Formula & Symmetry & Functional & Remark & Result \\
\hline
Au2 Ga1 Ti1 & Fm-3m, #225 & PET-OMAD-S (machine-learned potential) & - & elastic tensor component C$_{11}$ 135.7 GPa; elastic tensor component C$_{12}$ 142.7 GPa; elastic tensor component C$_{44}$ 45.28 GPa \\
Ag2Zn3 & R-3m & PET-MAD-S 1.6 (machine-learned potential) & - & elastic tensor component C$_{11}$ 154.0 GPa; elastic tensor component C$_{12}$ 69.82 GPa; elastic tensor component C$_{13}$ 50.61 GPa; elastic tensor component C$_{33}$ 174.2 GPa; elastic tensor component C$_{44}$ 17.60 GPa \\
Ag1 Sn1 Ti1 Zn1 & P4mm, #99 & PET-OMAD-S (machine-learned potential) & - & elastic tensor component C$_{11}$ 141.6 GPa; elastic tensor component C$_{12}$ 74.64 GPa; elastic tensor component C$_{13}$ 76.15 GPa; elastic tensor component C$_{33}$ 121.5 GPa; elastic tensor component C$_{44}$ -14.14 GPa \\
Ag1 Bi1 Mg1 & P6$_3$mc, #186 & SevenNet-0 (machine-learned potential) & - & elastic tensor component C$_{11}$ 53.13 GPa; elastic tensor component C$_{12}$ 58.79 GPa; elastic tensor component C$_{13}$ 41.94 GPa; elastic tensor component C$_{33}$ 47.09 GPa; elastic tensor component C$_{44}$ 5.41 GPa \\
scheelite-type lanthanum arsenate & - & PET-OMAD-S (machine-learned potential) & - & elastic tensor component C$_{11}$ 169.7 GPa; elastic tensor component C$_{12}$ 195.0 GPa; elastic tensor component C$_{13}$ 74.51 GPa; elastic tensor component C$_{33}$ 153.4 GPa; elastic tensor component C$_{44}$ 24.55 GPa \\
Ni2AuGa & Fm-3m & DFT (LDA) & doubtful: the cell is unstable against strain in DFT & elastic tensor component C$_{11}$ 195.2 GPa; elastic tensor component C$_{12}$ 214.7 GPa; elastic tensor component C$_{44}$ 36.85 GPa \\
Pb1 Se2 Te2 Zn3 & R3m, #160 & PET-OMat-S (machine-learned potential) & - & elastic tensor component C$_{11}$ 51.36 GPa; elastic tensor component C$_{12}$ 37.72 GPa; elastic tensor component C$_{13}$ 22.72 GPa; elastic tensor component C$_{33}$ 70.86 GPa; elastic tensor component C$_{44}$ -59.03 GPa \\
Al1 Ir1 Mn1 Pt1 & F-43m, #216 & MACE-MPA-0 (machine-learned potential) & doubtful: the cell is unstable against strain in DFT & elastic tensor component C$_{11}$ 197.3 GPa; elastic tensor component C$_{12}$ 227.2 GPa; elastic tensor component C$_{44}$ 104.1 GPa \\
Al1 Cu1 Pt1 & P-3m1, #164 & EAM (force field) & - & elastic tensor component C$_{11}$ 168.8 GPa; elastic tensor component C$_{12}$ 105.2 GPa; elastic tensor component C$_{13}$ 79.56 GPa; elastic tensor component C$_{33}$ 196.3 GPa; elastic tensor component C$_{44}$ 6.95 GPa \\
Pd1 Ta1 & P4/mmm, #123 & EAM (force field) & doubtful: it relaxed to a cell whose proportions differ from the given one's by over 8% & elastic tensor component C$_{11}$ 357.8 GPa; elastic tensor component C$_{12}$ 83.23 GPa; elastic tensor component C$_{13}$ 137.9 GPa; elastic tensor component C$_{33}$ 251.7 GPa; elastic tensor component C$_{44}$ 44.04 GPa \\
EuSc2O4I & P4/mmm & DFT-PBEsol & - & elastic tensor component C$_{11}$ 206.7 GPa; elastic tensor component C$_{12}$ 77.71 GPa; elastic tensor component C$_{13}$ 22.49 GPa; elastic tensor component C$_{33}$ 93.12 GPa; elastic tensor component C$_{44}$ -3.99 GPa; maximum atom-resolved spin moment 6.042 μ_B \\
CuInGe & F-43m & PET-OMAD-S (machine-learned potential) & - & elastic tensor component C$_{11}$ 63.83 GPa; elastic tensor component C$_{12}$ 73.23 GPa; elastic tensor component C$_{44}$ -6.20 GPa \\
La1 Si1 Ta1 & P4/nmm, #129 & PET-OMAD-S (machine-learned potential) & - & elastic tensor component C$_{11}$ 91.72 GPa; elastic tensor component C$_{12}$ 133.3 GPa; elastic tensor component C$_{13}$ 41.48 GPa; elastic tensor component C$_{33}$ 76.38 GPa; elastic tensor component C$_{44}$ 18.49 GPa \\
Ca2 I6 Sr1 & P-62m, #189 & MACE-MPA-0+D3(BJ) (machine-learned potential) & doubtful: the cell is unstable against strain in DFT & elastic tensor component C$_{11}$ 5.43 GPa; elastic tensor component C$_{12}$ 68.92 GPa; elastic tensor component C$_{13}$ 22.16 GPa; elastic tensor component C$_{33}$ 30.35 GPa; elastic tensor component C$_{44}$ 15.12 GPa \\
Pb3HgS2Se2 & R3m & DFT (LDA) & doubtful: the cell is unstable against strain in DFT & elastic tensor component C$_{11}$ 79.05 GPa; elastic tensor component C$_{12}$ 71.44 GPa; elastic tensor component C$_{13}$ 52.73 GPa; elastic tensor component C$_{33}$ 87.19 GPa; elastic tensor component C$_{44}$ -6.61 GPa \\
Ag1 Ni1 P1 & P-6m2, #187 & SevenNet-0 (machine-learned potential) & doubtful: it relaxed to a cell whose proportions differ from the given one's by over 8% & elastic tensor component C$_{11}$ 198.7 GPa; elastic tensor component C$_{12}$ 236.1 GPa; elastic tensor component C$_{13}$ 76.09 GPa; elastic tensor component C$_{33}$ 84.99 GPa; elastic tensor component C$_{44}$ -1.36 GPa \\
Rh2CuAl3 & P-3m1 & PET-OMat-S (machine-learned potential) & - & elastic tensor component C$_{11}$ 260.3 GPa; elastic tensor component C$_{12}$ 128.3 GPa; elastic tensor component C$_{13}$ 99.22 GPa; elastic tensor component C$_{33}$ 285.1 GPa; elastic tensor component C$_{44}$ 28.58 GPa \\
InGa5B2N8 & R3m & MACE-MPA-0 (machine-learned potential) & - & elastic tensor component C$_{11}$ 177.3 GPa; elastic tensor component C$_{12}$ 237.6 GPa; elastic tensor component C$_{13}$ 80.28 GPa; elastic tensor component C$_{33}$ 413.0 GPa; elastic tensor component C$_{44}$ 62.38 GPa \\
Ga1 In1 Pd2 & Fm-3m, #225 & SevenNet-0 (machine-learned potential) & - & elastic tensor component C$_{11}$ 124.1 GPa; elastic tensor component C$_{12}$ 122.9 GPa; elastic tensor component C$_{44}$ -21.18 GPa \\
Ca1 Ga1 In5 & P4/mmm, #123 & PET-MAD-S 1.6 (machine-learned potential) & - & elastic tensor component C$_{11}$ 41.01 GPa; elastic tensor component C$_{12}$ 35.22 GPa; elastic tensor component C$_{13}$ 35.75 GPa; elastic tensor component C$_{33}$ 46.65 GPa; elastic tensor component C$_{44}$ -6.55 GPa \\
HfMoNiSi2 & I-4m2 & DFT-HSE06 & doubtful: the cell is unstable against strain in DFT & elastic tensor component C$_{11}$ 191.5 GPa; elastic tensor component C$_{12}$ 194.9 GPa; elastic tensor component C$_{13}$ 150.8 GPa; elastic tensor component C$_{33}$ 314.2 GPa; elastic tensor component C$_{44}$ 69.88 GPa \\
Nb1 S2 Se2 Sn1 & P-6m2, #187 & rVV10 & doubtful: the cell is unstable against strain in DFT & elastic tensor component C$_{11}$ 122.7 GPa; elastic tensor component C$_{12}$ 43.06 GPa; elastic tensor component C$_{13}$ 19.06 GPa; elastic tensor component C$_{33}$ 54.46 GPa; elastic tensor component C$_{44}$ -103.7 GPa \\
Ag1 In1 Na2 Se2 & P-6m2, #187 & PET-OMat-S (machine-learned potential) & - & elastic tensor component C$_{11}$ 48.97 GPa; elastic tensor component C$_{12}$ 48.80 GPa; elastic tensor component C$_{13}$ 19.03 GPa; elastic tensor component C$_{33}$ 23.74 GPa; elastic tensor component C$_{44}$ 9.74 GPa \\
Ti4MoCo5 & P4/mmm & SevenNet-0 (machine-learned potential) & - & elastic tensor component C$_{11}$ 158.4 GPa; elastic tensor component C$_{12}$ 158.9 GPa; elastic tensor component C$_{13}$ 163.3 GPa; elastic tensor component C$_{33}$ 189.8 GPa; elastic tensor component C$_{44}$ -82.02 GPa \\
TiIrRhGa & F-43m & MACE-MPA-0 (machine-learned potential) & doubtful: the cell is unstable against strain in DFT & elastic tensor component C$_{11}$ 215.9 GPa; elastic tensor component C$_{12}$ 220.7 GPa; elastic tensor component C$_{44}$ 100.7 GPa \\
Pd1 V1 & Pm-3m, #221 & PET-OMat-S (machine-learned potential) & doubtful: the cell is unstable against strain in DFT & elastic tensor component C$_{11}$ 138.2 GPa; elastic tensor component C$_{12}$ 183.1 GPa; elastic tensor component C$_{44}$ 84.28 GPa \\
Cu1 K1 Li2 O2 & I4/mmm, #139 & SevenNet-l3i5 (machine-learned potential) & - & elastic tensor component C$_{11}$ 58.83 GPa; elastic tensor component C$_{12}$ 45.96 GPa; elastic tensor component C$_{13}$ 32.48 GPa; elastic tensor component C$_{33}$ 48.29 GPa; elastic tensor component C$_{44}$ -2.64 GPa \\
Hg1 K1 Li1 Te1 & F-43m, #216 & DFT-PBEsol & doubtful: the cell is unstable against strain in DFT & elastic tensor component C$_{11}$ 41.51 GPa; elastic tensor component C$_{12}$ 12.43 GPa; elastic tensor component C$_{44}$ -12.41 GPa \\
Ga1 O3 Sc1 & R-3c, #167 & DFT-PBEsol & doubtful: the cell is unstable against strain in DFT & elastic tensor component C$_{11}$ 148.1 GPa; elastic tensor component C$_{12}$ 408.8 GPa; elastic tensor component C$_{13}$ 103.8 GPa; elastic tensor component C$_{33}$ 242.7 GPa; elastic tensor component C$_{44}$ 65.23 GPa \\
MnFePtGa & F-43m & DFT-r2SCAN & doubtful & elastic tensor component C$_{11}$ 10.96 GPa; elastic tensor component C$_{12}$ 190.9 GPa; elastic tensor component C$_{44}$ 38.37 GPa \\
Ba2 Zn3 & P-3m1, #164 & PET-OMat-S (machine-learned potential) & - & elastic tensor component C$_{11}$ 45.64 GPa; elastic tensor component C$_{12}$ 19.98 GPa; elastic tensor component C$_{13}$ -0.81 GPa; elastic tensor component C$_{33}$ -1.54 GPa; elastic tensor component C$_{44}$ -0.04 GPa \\
In3Al2N2As3 & R3m & SevenNet-l3i5 (machine-learned potential) & - & elastic tensor component C$_{11}$ 18.28 GPa; elastic tensor component C$_{12}$ 103.6 GPa; elastic tensor component C$_{13}$ 48.98 GPa; elastic tensor component C$_{33}$ 153.7 GPa; elastic tensor component C$_{44}$ 15.12 GPa \\